DFT results

[r2SCAN with HSE06 band edges] cubic K₂LiGaF₆ (space group Fm3̄m, cubic), vacant lithium site (VLi), optimal growth conditions for forming the defect (remark: further charges may be stable): defect formation energy with EF halfway between the VBM and CBM = -0.99 eV
[r2SCAN with HSE06 band edges] orthorhombic Na₂Mg₂NiH₆ (space group Pnma, orthorhombic), vacant sodium site (VNa), Wyckoff position 4c at (0.33, 0.25, 0.56), chemical potentials set by the host's decomposition phases: defect formation energy with EF halfway between the VBM and CBM = 0.53 eV
[r2SCAN with HSE06 band edges] monoclinic Ag₄CdSi₂S₇ (space group Cc, monoclinic), sulfur-site nitrogen (NS), 4a site (0.24, 0.18, 0.85), most favorable growth conditions for the defect (remark: further charges may be stable): defect formation energy with EF halfway between the VBM and CBM = 1.42 eV
[r2SCAN with HSE06 band edges] bixbyite lanthanum sesquioxide, lanthanum-site yttrium (YLa), 8a site (0, 0, 0), most favorable growth conditions for the defect: defect formation energy with EF halfway between the VBM and CBM = 0.26 eV
[r2SCAN with HSE06 band edges] tetragonal strontium trisulfide (space group P4̄2₁m, tetragonal), sulfur-site oxygen (OS), 4e site, x = 0.18, y = 0.68, z = 0.47, in the growth limit that most favours the defect (remark: further charges may be stable): defect formation energy with EF halfway between the VBM and CBM = 1.33 eV
[r2SCAN with HSE06 band edges] monoclinic BaBi₂B₄O₁₀ (space group P2₁/c, monoclinic), bismuth-site praseodymium (PrBi), 4e site, x = 0.48, y = 0.18, z = 0.62, in the growth limit that most favours the defect (remark: further charges may be stable): defect formation energy with EF halfway between the VBM and CBM = 0.47 eV
[r2SCAN with HSE06 band edges] stibiocolumbite (NbSbO₄), oxygen interstitial (Oᵢ), optimal growth conditions for forming the defect (remark: further charges may be stable): defect formation energy with EF halfway between the VBM and CBM = 1.91 eV
[r2SCAN with HSE06 band edges] monoclinic MgZn₂(AsO₄)₂ (space group P2₁/c, monoclinic), magnesium-site aluminum (AlMg), optimal growth conditions for forming the defect (remark: further charges may be stable): defect formation energy with EF halfway between the VBM and CBM = 0.20 eV
[r2SCAN with HSE06 band edges] BiSc(BO3)2 (space group R-3), interstitial H, in the growth that favours it most: defect formation energy with EF halfway between the VBM and CBM = 1.26 eV
[r2SCAN+rVV10 with HSE06 band edges] rhombohedral TlNdS₂ (space group R3̄m, rhombohedral), vacant thallium site (VTl), optimal growth conditions for forming the defect: defect formation energy with EF halfway between the VBM and CBM = 0.06 eV
[r2SCAN+rVV10 with HSE06 band edges] monoclinic SrTeSe₂ (space group Pm, monoclinic), selenium-site nitrogen (NSe), 2c site at fractional coordinates (-0.01, 0.25, 0.65), growth optimized for forming this defect: defect formation energy with EF halfway between the VBM and CBM = 3.42 eV
[r2SCAN+rVV10 with HSE06 band edges] orthorhombic Cs₂CdSn₃Se₈ (space group P2₁2₁2₁, orthorhombic), cadmium-site praseodymium (PrCd), optimal growth conditions for forming the defect (remark: further charges may be stable): defect formation energy with EF halfway between the VBM and CBM = 1.15 eV
[r2SCAN with HSE06 band edges] CuMg2GaSe4 (space group I-42m), Se vacancy, in the growth that favours it most: defect formation energy with EF halfway between the VBM and CBM = 2.46 eV
[r2SCAN with HSE06 band edges] orthorhombic MgZn₂S₃ (space group Imm2, orthorhombic), antisite zinc on the sulfur sublattice (ZnS), 4d site at (0, 0.17, 0.26), at the chemical potential limit giving the lowest defect formation energy (remark: further charges may be stable): defect formation energy with EF halfway between the VBM and CBM = 2.91 eV
[r2SCAN with HSE06 band edges] trigonal carborundum (space group P3m1, trigonal), antisite carbon on the silicon sublattice (CSi), growth environment in which the defect forms most readily, lattice site 1b (1/3, 2/3, 0.6): defect formation energy with EF halfway between the VBM and CBM = 3.28 eV
[r2SCAN with HSE06 band edges] monoclinic Y₂OS₂ (space group P2₁/c, monoclinic), sulfur-site chlorine (ClS), 4e site, x = 0.18, y = 0.63, z = 0.58, in the growth limit that most favours the defect: defect formation energy with EF halfway between the VBM and CBM = -0.51 eV